crystal	symmetry	case	theory	result
intermetallic LiNiSn	P6_3/mmc	-	r2SCAN+rVV10	K_0 90 GPa
Sc7LuLa8SbAsSe12S8Br2	P1	(10-1) face	r2SCAN	γ_surf 0.6 J/m2